Relaxed structures from a DFT study of the aqueous oxidation of the Ge-Si bond of Ge(SiH3)3-SiH3 (a cluster model of SiGe) by HO2⁻; 3 further explicit waters, multistep oxidation

They can include metastable forms and fragments. Learned potentials proposed many of the starting structures.

An intermediate (1 Ge, 19 H, 5 O and 4 Si atoms, charge -1, singlet), relaxed in B3LYP-D4 in a continuum of water:
29
pbc="F F F"
Si 1.793 0.408 -1.574
Ge -0.221 -0.82 -1.043
Si -0.485 -1.637 -3.305
Si 1.001 -2.782 -0.324
Si -1.494 3.094 -0.209
O -0.974 2.466 1.274
O -2.149 2.142 2.066
O -2.025 -0.468 1.851
O 1.336 1.285 2.273
O 0.268 -1.033 3.271
H 2.855 -0.317 -2.342
H 1.524 1.647 -2.369
H 2.504 0.904 -0.348
H 0.729 -2.19 -3.989
H -1.501 -2.734 -3.394
H -0.99 -0.576 -4.234
H 0.115 -3.985 -0.206
H 2.155 -3.244 -1.162
H 1.582 -2.615 1.048
H -0.22 3.34 -0.917
H -2.349 2.117 -0.913
H -2.239 4.351 0.032
H -2.139 1.128 2.019
H -1.253 -0.736 2.411
H -1.677 -0.566 0.933
H 0.534 1.718 1.908
H 1.883 1.1 1.492
H 0.729 -0.226 2.927
H 0.708 -1.773 2.825
